Simulation summary

| Compound | Symmetry | Case | Method | Remark | Result |
|---|---|---|---|---|---|
| Ca$_{3}$PtGa$_{3}$Sn$_{2}$ | P31m | neutral antisite Sn on the Ga sublattice (SnGa), 27-atom simulation cell | r2SCAN | - | average nearest-neighbor outward relaxation at the defect site 0.075 angstrom; maximum host-atom displacement 0.100 angstrom |
| Mg$_{2}$Cd$_{5}$STe$_{6}$ | Cm | neutral antisite Mg on the Cd sublattice (MgCd) (site 1 of 5), 28-atom simulation cell | r2SCAN | - | average nearest-neighbor outward relaxation at the defect site -0.060 angstrom; maximum host-atom displacement 0.076 angstrom |
| Cd$_{8}$Se$_{5}$Te$_{3}$ | P3m1 | neutral Cd vacancy (VCd) (site 2 of 8), 48-atom simulation cell | r2SCAN | - | average nearest-neighbor outward relaxation at the defect site -0.313 angstrom; maximum host-atom displacement 0.325 angstrom |
| Ga4NP2As | P3m1 | neutral Ga-on-As antisite, 32-atom cell | r2SCAN | - | average nearest-neighbor outward relaxation at the defect site 0.028 angstrom; maximum host-atom displacement 0.075 angstrom |
| Cd$_{6}$S$_{2}$SeTe$_{3}$ | P3m1 | neutral Cd vacancy (VCd) (site 6 of 6), 36-atom simulation cell | r2SCAN | - | average nearest-neighbor outward relaxation at the defect site 0.023 angstrom; maximum host-atom displacement 0.355 angstrom |
| YAgAl$_{2}$ | C2/m | neutral Y vacancy (VY) (16-fold site), 36-atom simulation cell | r2SCAN | - | average nearest-neighbor outward relaxation at the defect site -0.013 angstrom; maximum host-atom displacement 0.150 angstrom |
| Li$_{2}$AuGe | F$\bar{4}$3m | neutral antisite Au on the Li sublattice (AuLi) (next to 4 Ge and 4 Li), 32-atom simulation cell | r2SCAN | - | average nearest-neighbor outward relaxation at the defect site -0.002 angstrom; maximum host-atom displacement 0.087 angstrom |
| FeCo$_{8}$Ni$_{3}$ | P$\bar{3}$1m | neutral antisite Co on the Ni sublattice (CoNi) (site 2 of 2), 36-atom simulation cell | r2SCAN | - | average nearest-neighbor outward relaxation at the defect site -0.004 angstrom; maximum host-atom displacement 0.006 angstrom |
| NaTl$_{3}$Br$_{4}$ | Cmmm | neutral Tl vacancy (VTl) (site 1 of 2), 32-atom simulation cell | r2SCAN | - | average nearest-neighbor outward relaxation at the defect site 0.112 angstrom; maximum host-atom displacement 0.121 angstrom |
| Y$_{2}$Rh$_{3}$GaGe$_{4}$ | P$\bar{4}$m2 | neutral antisite Ga on the Rh sublattice (GaRh) (5-fold site), 30-atom simulation cell | r2SCAN | - | average nearest-neighbor outward relaxation at the defect site 0.025 angstrom; maximum host-atom displacement 0.453 angstrom |
| TaWMo$_{5}$ | I4mm | neutral Mo vacancy (VMo) (site 4 of 5), 35-atom simulation cell | r2SCAN | - | average nearest-neighbor outward relaxation at the defect site -0.017 angstrom; maximum host-atom displacement 0.029 angstrom |
| Mg$_{7}$Sc | I4/mmm | neutral antisite Mg on the Sc sublattice (MgSc), 72-atom simulation cell | r2SCAN | - | average nearest-neighbor outward relaxation at the defect site 0.006 angstrom; maximum host-atom displacement 0.049 angstrom |
| CdSb$_{2}$ | I4$_{1}$22 | neutral antisite Sb on the Cd sublattice (SbCd), 24-atom simulation cell | r2SCAN | - | average nearest-neighbor outward relaxation at the defect site 0.118 angstrom; maximum host-atom displacement 0.165 angstrom |
| In$_{6}$As$_{5}$Sb | C2 | neutral As vacancy (VAs) (site 3 of 5), 36-atom simulation cell | r2SCAN | - | average nearest-neighbor outward relaxation at the defect site -0.174 angstrom; maximum host-atom displacement 0.521 angstrom |
| GaAl5As3Sb3 | Pm | neutral As-on-Al antisite (site 3 of 5), 48-atom cell | HSE06 | - | average nearest-neighbor outward relaxation at the defect site 0.125 angstrom; maximum host-atom displacement 0.201 angstrom |
| Ga$_{4}$PAs$_{2}$Sb | Amm2 | neutral Ga vacancy (VGa) (next to 2 As, 1 P and 1 Sb), 32-atom simulation cell | r2SCAN | - | average nearest-neighbor outward relaxation at the defect site -0.239 angstrom; maximum host-atom displacement 0.698 angstrom |
| Co$_{3}$NiSi$_{8}$ | C2/m | neutral Si vacancy (VSi) (site 4 of 4), 36-atom simulation cell | PBEsol | - | average nearest-neighbor outward relaxation at the defect site -0.023 angstrom; maximum host-atom displacement 0.125 angstrom |
| ZrV$_{4}$Mo | F$\bar{4}$3m | neutral vanadium vacancy ($\mathrm{Vac_{V}}$), 24-atom simulation cell | r2SCAN | doubtful: the result may have an error that comes from the set-up or the analysis | average nearest-neighbor outward relaxation at the defect site -0.145 angstrom |
| CoNi2CuAl4 | R-3m | neutral Cu vacancy, 32-atom cell | r2SCAN | - | average nearest-neighbor outward relaxation at the defect site -0.071 angstrom; maximum host-atom displacement 0.081 angstrom |
| ZrNbCGe | P$\bar{3}$m1 | neutral antisite Ge on the Nb sublattice (GeNb), 32-atom simulation cell | r2SCAN | - | average nearest-neighbor outward relaxation at the defect site -0.048 angstrom; maximum host-atom displacement 0.210 angstrom |
| K$_{2}$NaSbO$_{4}$ | I$\bar{4}$ | neutral Sb vacancy (VSb), 32-atom simulation cell | r2SCAN | - | average nearest-neighbor outward relaxation at the defect site -0.495 angstrom; maximum host-atom displacement 0.847 angstrom |
| Zn$_{2}$SeTe | Pmm2 | neutral Se vacancy (VSe) (site 2 of 2), 24-atom simulation cell | r2SCAN | - | average nearest-neighbor outward relaxation at the defect site -0.113 angstrom; maximum host-atom displacement 0.684 angstrom |
| K2CdPbO4 | P2/m | neutral Pb vacancy, 32-atom cell | r2SCAN | - | average nearest-neighbor outward relaxation at the defect site 0.321 angstrom; maximum host-atom displacement 0.412 angstrom |
| InGa$_{4}$AlSb$_{6}$ | P2 | neutral Sb vacancy (VSb) (next to 1 Al, 2 Ga and 1 In), 24-atom simulation cell | r2SCAN | - | average nearest-neighbor outward relaxation at the defect site -0.226 angstrom; maximum host-atom displacement 1.067 angstrom |